First-principles data

When YAuAgAl (F-43m, cubic) is calculated with PBEsol, the C44 is 12.39 GPa, the Poisson's ratio (Hill) is 0.438, the speed of sound (longitudinal, polycrystalline) is 3.671 km s⁻¹, the transverse wave speed c_T in a polycrystalline solid is 1.219 km s⁻¹ and the elastic-constant Debye temperature T_D is 154.7 K. We ran PBEsol on the (11-20) surface of Sc4Pt2CuZn (R-3m) (4.6 Å film) and found that its surface energy per unit area is 1.3 J m⁻². When the (010) facet of AuGaTe3 (P-1, triclinic) (6.4 Å thick) is calculated with mBEEF, the calculated E_gap is 0.3 eV. We ran r²SCAN on Ti2Au3 (I4/mmm, tetragonal) and found that its atomic volume is 17 Å^3/atom. When a neutral Pd vacancy (site 5 of 5) in HfPd14Al (P4/mmm) (32-atom cell, from the pure elements) is calculated with r²SCAN+SOC (remark: doubtful: it includes the strain energy of another functional's geometry), the ΔE_f is 1.5 eV. We ran HSE06 on Pb2SO5 (C2/m, monoclinic) and found that its conduction-band effective mass is 0.58 m_0. We ran mBEEF on a phosphorus dopant on a sulfur site (site 1 of 3) in PdNb2S6 (C2/m, monoclinic) (site fraction 1/18) (remark: doubtful: it includes the strain energy of another functional's geometry) and found that its substitution energy is 1.7 eV. We ran PBEsol on a chlorine dopant on a fluorine site in elpasolite Rb2NaTiF6 (site fraction 1/24) and found that its electronic DOS in a window of about ±0.4 eV centered on the Fermi energy is 0.380 states/eV per atom, its degree of spin polarisation around E_F is 95.60 %, its total magnetic moment per cell is 4 μB and its largest on-site spin moment is 0.783 μB. When Co3Cu4 (R3m, rhombohedral) is calculated with MACE-MPA-0 (machine-learned potential) (remark: without LO-TO splitting), the highest-frequency Γ mode without LO–TO splitting is 242 cm-1. When the (11-20) facet of Ba4IrCuZn2 (P-6m2, hexagonal) (11.1 Å thick) is calculated with HSEsol, the work function Φ is 2.5 eV. We ran PBEsol on a neutral native oxygen interstitial in wolframite-type FeVO4 (P2/c, monoclinic) (24-atom supercell, elemental reference states) (remark: not the ground state; doubtful: it includes the strain energy of another functional's geometry) and found that its ΔE_f is 2.2 eV. We ran PET-OMat-S (machine-learned potential) on Fe5Pt4Ni (Pmmm, orthorhombic) (remark: without LO-TO splitting) and found that its highest-frequency Γ mode without LO–TO splitting is 261 cm-1.